Calculated properties

PBE predicts that Ca-site Zr (Zr_Ca) in LiCaCu4 in Cmmm, No. 65 (+0.5% biaxial strain in the (100) plane ({11-20} of the parent hexagonal lattice), 25% Zr doping) has a near-Fermi-level density of states (DOS, window half-width ≈ 0.4 eV) of 0.495 states/eV per atom.